According to r²SCAN, Ba4Au3Ge5 (P-6m2, no. 187) has a mean Bader basin volume (Ba) of 28.1 Å³, a mean Bader basin volume (Au) of 30.1 Å³ and a mean Bader basin volume (Ge) of 27.4 Å³.

At the r2SCAN+rVV10 level, Ba3MgUS6 (R-3c, no. 167) shows a mean Bader basin volume (Ba) of 26.2 Å³, a mean Bader basin volume (Mg) of 5.5 Å³, a mean Bader basin volume (U) of 21.2 Å³ and a mean Bader basin volume (S) of 30.4 Å³.

According to r²SCAN, MgTa2(P2O7)3 (P2_1/c, no. 14) has a mean Bader basin volume (Mg) of 4.6 Å³, a mean Bader basin volume (Ta) of 8.9 Å³, a mean Bader basin volume (P) of 2.8 Å³ and a mean Bader basin volume (O) of 16.6 Å³.

According to r2SCAN+rVV10, K2TlTe2 (Ibam, no. 72) has a mean Bader basin volume (K) of 24.2 Å³, a mean Bader basin volume (Tl) of 29.0 Å³ and a mean Bader basin volume (Te) of 60.9 Å³.

According to r2SCAN+U, NaFeP2O6F2 (P21/c) has a mean Bader basin volume (Na) of 9.0 Å³, a mean Bader basin volume (Fe) of 7.5 Å³, a mean Bader basin volume (P) of 2.8 Å³, a mean Bader basin volume (O) of 15.7 Å³ and a mean Bader basin volume (F) of 15.5 Å³.

At the r²SCAN level, Ca2HoTaO6 (P2_1/c, no. 14) shows a mean Bader basin volume (Ca) of 11.8 Å³, a mean Bader basin volume (Ho) of 12.7 Å³, a mean Bader basin volume (Ta) of 8.9 Å³ and a mean Bader basin volume (O) of 14.1 Å³.

According to r²SCAN, Nb2Ga3 (P4/m, no. 83) has a mean Bader basin volume (Nb) of 15.9 Å³ and a mean Bader basin volume (Ga) of 16.4 Å³.

According to r2SCAN+rVV10, LiSrPuSe3 (P2_1/m, no. 11) has a mean Bader basin volume (Li) of 3.5 Å³, a mean Bader basin volume (Sr) of 20.0 Å³, a mean Bader basin volume (Pu) of 21.6 Å³ and a mean Bader basin volume (Se) of 37.9 Å³.

At the r²SCAN level, Rb4CdV5O15Cl (P4, no. 75) shows a mean Bader basin volume (Rb) of 26.8 Å³, a mean Bader basin volume (Cd) of 15.3 Å³, a mean Bader basin volume (V) of 7.8 Å³, a mean Bader basin volume (O) of 18.2 Å³ and a mean Bader basin volume (Cl) of 31.5 Å³.

According to r2SCAN+U, ZnMn(SeO4)2 (I-4m2, no. 119) has a mean Bader basin volume (Zn) of 8.9 Å³, a mean Bader basin volume (Mn) of 9.4 Å³, a mean Bader basin volume (Se) of 8.0 Å³ and a mean Bader basin volume (O) of 13.5 Å³.

At the r2SCAN+rVV10 level, La3SnTe2 (C2/c, no. 15) shows a mean Bader basin volume (La) of 25.0 Å³, a mean Bader basin volume (Sn) of 45.1 Å³ and a mean Bader basin volume (Te) of 43.4 Å³.

At the r²SCAN level, LiAgO2 (P4_2/mmc, no. 131) shows a mean Bader basin volume (Li) of 2.9 Å³, a mean Bader basin volume (Ag) of 15.2 Å³ and a mean Bader basin volume (O) of 14.0 Å³.

At the r2SCAN+rVV10 level, Sn3TeSe6 (P2_1/m, no. 11) shows a mean Bader basin volume (Sn) of 22.6 Å³, a mean Bader basin volume (Te) of 24.0 Å³ and a mean Bader basin volume (Se) of 31.3 Å³.

At the r²SCAN level, Y2TiNi3Ge4 (P-4m2, no. 115) shows a mean Bader basin volume (Y) of 15.2 Å³, a mean Bader basin volume (Ti) of 11.3 Å³, a mean Bader basin volume (Ni) of 15.4 Å³ and a mean Bader basin volume (Ge) of 19.6 Å³.

According to r2SCAN+rVV10, KPbSnBr5 (C2/c, no. 15) has a mean Bader basin volume (K) of 22.7 Å³, a mean Bader basin volume (Pb) of 25.7 Å³, a mean Bader basin volume (Sn) of 25.3 Å³ and a mean Bader basin volume (Br) of 40.5 Å³.

According to r2SCAN+rVV10, PaSBr3 (C2/m, no. 12) has a mean Bader basin volume (Pa) of 19.0 Å³, a mean Bader basin volume (S) of 30.3 Å³ and a mean Bader basin volume (Br) of 33.5 Å³.

According to r²SCAN, Na4P2O7 (P2_12_12_1, no. 19) has a mean Bader basin volume (Na) of 8.8 Å³, a mean Bader basin volume (P) of 2.9 Å³ and a mean Bader basin volume (O) of 17.7 Å³.

At the r2SCAN+U level, LaMnO3 (P6_3/mmc, no. 194) shows a mean Bader basin volume (La) of 17.5 Å³, a mean Bader basin volume (Mn) of 10.5 Å³ and a mean Bader basin volume (O) of 14.5 Å³.

At the r²SCAN level, Nb2As (Pmma) shows a mean Bader basin volume (Nb) of 16.0 Å³ and a mean Bader basin volume (As) of 19.4 Å³.

At the r2SCAN+U level, Cu2VO3(PO4) (Cm) shows a mean Bader basin volume (Cu) of 10.5 Å³, a mean Bader basin volume (V) of 7.2 Å³, a mean Bader basin volume (P) of 2.8 Å³ and a mean Bader basin volume (O) of 14.3 Å³.

According to r2SCAN+rVV10, C12H14Cl2N2OSZn (P-1) has a mean Bader basin volume (N) of 12.8 Å³, a mean Bader basin volume (H) of 6.2 Å³, a mean Bader basin volume (Zn) of 10.9 Å³, a mean Bader basin volume (C) of 10.3 Å³, a mean Bader basin volume (O) of 15.3 Å³ and a mean Bader basin volume (S) of 16.0 Å³.

At the r2SCAN+U+rVV10 level, AgCuBr3 (C2/c, no. 15) shows a mean Bader basin volume (Ag) of 18.3 Å³, a mean Bader basin volume (Cu) of 15.0 Å³ and a mean Bader basin volume (Br) of 31.0 Å³.

At the r²SCAN level, Fe3RhPd4 (Pmma) shows a mean Bader basin volume (Fe) of 11.0 Å³, a mean Bader basin volume (Rh) of 15.2 Å³ and a mean Bader basin volume (Pd) of 15.8 Å³.

At the r²SCAN level, La2MgIr2 (Immm, no. 71) shows a mean Bader basin volume (La) of 22.4 Å³, a mean Bader basin volume (Mg) of 7.6 Å³ and a mean Bader basin volume (Ir) of 31.4 Å³.

According to r2SCAN+rVV10, Ba6BiSb2As (P2_1/c, no. 14) has a mean Bader basin volume (Ba) of 34.9 Å³, a mean Bader basin volume (Bi) of 64.5 Å³, a mean Bader basin volume (Sb) of 68.5 Å³ and a mean Bader basin volume (As) of 49.7 Å³.

At the r2SCAN+U level, Ba2Ac2Mn4O11 (Cmmm, no. 65) shows a mean Bader basin volume (Ba) of 21.7 Å³, a mean Bader basin volume (Mn) of 8.5 Å³, a mean Bader basin volume (Ac) of 19.5 Å³ and a mean Bader basin volume (O) of 12.5 Å³.

According to r²SCAN, VNi6Pt2 (C2/m, no. 12) has a mean Bader basin volume (V) of 8.7 Å³, a mean Bader basin volume (Ni) of 10.7 Å³ and a mean Bader basin volume (Pt) of 17.0 Å³.

At the r2SCAN+rVV10 level, NH4Zn(HPO4)(H2PO4) (P2_1/c, no. 14) shows a mean Bader basin volume (N) of 14.8 Å³, a mean Bader basin volume (H) of 2.0 Å³, a mean Bader basin volume (Zn) of 10.9 Å³, a mean Bader basin volume (P) of 2.8 Å³ and a mean Bader basin volume (O) of 16.9 Å³.

At the r²SCAN level, Ti3Co2Ni (P-3m1, no. 164) shows a mean Bader basin volume (Ti) of 10.0 Å³, a mean Bader basin volume (Co) of 16.9 Å³ and a mean Bader basin volume (Ni) of 16.6 Å³.

At the r2SCAN+rVV10 level, C13H10ClFO3S2 (P-1, no. 2) shows a mean Bader basin volume (C) of 8.9 Å³, a mean Bader basin volume (H) of 6.4 Å³, a mean Bader basin volume (O) of 16.8 Å³, a mean Bader basin volume (S) of 23.4 Å³, a mean Bader basin volume (Cl) of 28.9 Å³ and a mean Bader basin volume (F) of 15.8 Å³.

According to r²SCAN, La2PdGa3Ge4 (P-4m2, no. 115) has a mean Bader basin volume (La) of 22.9 Å³, a mean Bader basin volume (Pd) of 21.0 Å³, a mean Bader basin volume (Ga) of 17.6 Å³ and a mean Bader basin volume (Ge) of 21.5 Å³.

At the r²SCAN level, Eu(OH)At (Pnma, no. 62) shows a mean Bader basin volume (Eu) of 21.4 Å³, a mean Bader basin volume (O) of 16.4 Å³, a mean Bader basin volume (H) of 3.1 Å³ and a mean Bader basin volume (At) of 50.6 Å³.